First-principles data

TiSnO₂ (P2/m) | r2SCAN+U+rVV10 | volumetric mass density 5.54 g cm⁻³ | signed distance to the hull of all other phases (positive above) 59 meV atom⁻¹ | electronic DOS g(EF) 0.24 per eV per atom
Ga₂TiS₅ (P-1) | r2SCAN+rVV10 | volumetric mass density 3.44 g cm⁻³ | signed distance to the hull of all other phases (positive above) 59 meV atom⁻¹ | cohesive energy 4.31 eV per atom
CuPdO₂ (P2/m) | r2SCAN+U | volumetric mass density 7.17 g cm⁻³ | signed distance to the hull of all other phases (positive above) 37 meV atom⁻¹
La₂ScN₃ (Pnma) | r2SCAN meta-GGA | volumetric mass density 6.31 g cm⁻³ | signed distance to the hull of all other phases (positive above) 85 meV atom⁻¹ | cohesive energy 6.04 eV per atom
Cs₄NaPbNS₃ (P1) | r2SCAN meta-GGA | volumetric mass density 3.89 g cm⁻³ | signed distance to the hull of all other phases (positive above) 60 meV atom⁻¹ | cohesive energy 3.01 eV per atom
WP (I4₁md) | r2SCAN meta-GGA | volumetric mass density 12.32 g cm⁻³ | signed distance to the hull of all other phases (positive above) 45 meV atom⁻¹ | cohesive energy 6.06 eV per atom | electronic DOS g(EF) 0.53 per eV per atom; vs expt.: WP (MnP type, Pnma): density = 12.06 g/cm³ (direct density measurement)
Hf₂NbO₆ (P2₁/c) | r2SCAN meta-GGA | volumetric mass density 8.90 g cm⁻³ | signed distance to the hull of all other phases (positive above) 23 meV atom⁻¹ | cohesive energy 7.46 eV per atom
SiO (C2) | r2SCAN meta-GGA | volumetric mass density 2.43 g cm⁻³ | signed distance to the hull of all other phases (positive above) 51 meV atom⁻¹ | cohesive energy 5.97 eV per atom; vs expt.: SiO (phase not stated): density = 2.1 g/cm³
Rh₂Si₂Se (P2₁/m) | r2SCAN+rVV10 | volumetric mass density 6.81 g cm⁻³ | signed distance to the hull of all other phases (positive above) 64 meV atom⁻¹ | cohesive energy 5.48 eV per atom | electronic DOS g(EF) 0.40 per eV per atom
Mg3Ta2N4 (P-3m1) | r2SCAN meta-GGA | volumetric mass density 7.85 g cm⁻³ | signed distance to the hull of all other phases (positive above) 68 meV atom⁻¹ | cohesive energy 5.61 eV per atom | electronic DOS g(EF) 0.24 per eV per atom
SrY₂Te₄ (Pnma) | r2SCAN+rVV10 | volumetric mass density 5.40 g cm⁻³ | signed distance to the hull of all other phases (positive above) -3 meV atom⁻¹ | cohesive energy 4.74 eV per atom
perovskite TmVO₃ | r2SCAN+U | volumetric mass density 8.17 g cm⁻³ | signed distance to the hull of all other phases (positive above) -33 meV atom⁻¹
WRh₃As₅ (P2₁/c) | r2SCAN+rVV10 | volumetric mass density 9.77 g cm⁻³ | signed distance to the hull of all other phases (positive above) 115 meV atom⁻¹ | cohesive energy 4.97 eV per atom | electronic DOS g(EF) 0.18 per eV per atom
Ba3Fe2ZrTi2Ge2N6 (P4/nmm) | DFT (PBEsol) | volumetric mass density 6.29 g cm⁻³ | signed distance to the hull of all other phases (positive above) 33 meV atom⁻¹ | electronic DOS g(EF) 0.32 per eV per atom
ScNiSi2 (Cmcm) | r2SCAN meta-GGA | volumetric mass density 4.51 g cm⁻³ | signed distance to the hull of all other phases (positive above) -11 meV atom⁻¹ | cohesive energy 5.27 eV per atom | electronic DOS g(EF) 0.36 per eV per atom
Bi₂O₃ (R3) | r2SCAN meta-GGA | volumetric mass density 7.42 g cm⁻³ | cohesive energy 3.74 eV per atom; vs expt.: Bi2O3 (monoclinic, P21/c): density = 9200 kg/m³, cohesive energy = 3.573 eV per atom (0 K)